| Crystal | Space group | Theory | Effective mass of electrons [m0] |
|---|---|---|---|
| C10H4F2O2S | #62 | r²SCAN+D3(BJ) | 2.64 |